Calculated properties

According to LDA, Mn2Fe4CdGe in R-3m (remark: doubtful) has a net moment of 0.52 μB/atom.
According to LDA, TiVO4 in Pc (+2.25% biaxial strain in (001), no Poisson relaxation) has a net moment of 0.16 μB/atom.
At the PBE+U level, Li4FeF7 in F-43m shows a net moment of 0.00 μB/atom.
At the PBE level, HfMn in P-6m2 shows a net moment of 0.00 μB/atom.
According to PBE+U, NaEu2AlP3 in C2/m has a net moment of 2.00 μB/atom.
At the PBE level, EuCO3 in R3m shows a net moment of 1.40 μB/atom.
According to PBE, rock-salt CoO (remark: not the ground state) has a net moment of 1.44 μB/atom.
According to PBE, a two-dimensional structure of Mn2PAsS6 has a net moment of 0.40 μB/atom.